Calculated properties

GW (G0W0@PBE) predicts that Sn2S3Se (space group Cm) has a calculated band gap of 1.59 eV.